Calculations on the band of the O-H stretch of OH bonded to Hf and Si (one mode per cell) at the reacting site before the step Hf-O-H* + SiMe3(NMe2) → Hf-O-SiMe3* + HNMe2 (earlier: HfCl4 binds at O-H and loses Cl as HCl, then H2O replaces the grafted group's Cl with OH, releasing HCl (three times)) on α-cristobalite SiO2(101) surface with 4.9 single silanol groups per nm² (slab model with a cell area of 1.6 nm²) with r2SCAN+rVV10 (remark: not checked against measurements) yield an integrated IR absorption intensity per cell, polarised along the surface normal of 14 km/mol.
With PBEsol, we obtain for the band of the bend of GeH bonded to Ge and two Si (2 modes per cell) at the reacting site before the step CH3* + H* → CH4(g) (at two bonded surface atoms (Ge-CH3 and Ge-H)) on otherwise H-terminated Si(110) (slab model with a cell area of 1.3 nm²) (remark: not checked against measurements) an integrated IR absorption intensity per cell, polarised along the surface normal of 1.1 km/mol.